Calculated properties

| Compound | Space group | Method | Remark | E_form [eV/atom] |
|---|---|---|---|---|
| CoPt₄ | I4/m | MACE-MPA-0 (machine-learned potential) | - | 0.0 |
| VMnFeSn | F-43m | RPA@r²SCAN | - | -0.1 |
| TiPtSi | P-62m | r²SCAN | - | -1.0 |
| PtAuCuZn | Pmmm | HSE06 | doubtful: it includes the strain energy of another functional's geometry | -0.4 |